First-principles data

orthorhombic Cd₂ZnTe₃ (space group Immm, no. 71) / hybrid DFT (HSE06) / density of states N(E) averaged over approximately EF ± 0.2 eV: 0.333 states/eV per atom
monoclinic YLuH₂O₂S₂ (space group Pm, no. 6), +2.4% biaxial strain in the (001) plane, other dimensions held / hybrid DFT (HSE06) / conduction-band effective mass: 1.45 mₑ
monoclinic GaSeBr₇ (space group Pc, no. 7) / HSE06+D3(BJ) / calculated band-gap energy: 3.14 eV
orthorhombic InAl₃AsPSb₂ (space group I2₁2₁2₁, no. 24) / r2SCAN+rVV10 (remark: doubtful: it includes the strain energy of another functional's geometry) / ΔHf: -0.34 eV per atom